According to HSE06, La2PdAs2 [P63/mmc] (at 0.5 GPa) has an average DOS within approximately ±0.2 eV of the Fermi level of 0.113 states/eV per atom.
According to optPBE-vdW, Fe4Ga3Ge [R3] has an average DOS within approximately ±0.2 eV of the Fermi level of 0.838 states/eV per atom, an electron spin polarization in an energy window around EF of -47.61 % and a maximum spin magnetic moment on a single atom of 1.805 Bohr magnetons.
According to r²SCAN, NbSnS2Se2 [P-3m1] (+1% biaxial strain in the (0001) plane, other dimensions held) has an average DOS within approximately ±0.2 eV of the Fermi level of 0.373 states/eV per atom.
At the PBEsol+SOC level, Pd3FePt4 [P4/mmm] shows an average DOS within approximately ±0.2 eV of the Fermi level of 1.313 states/eV per atom, a maximum spin magnetic moment on a single atom of 2.939 Bohr magnetons and a maximum on-site orbital magnetic moment (absolute value) of 0.061 Bohr magnetons.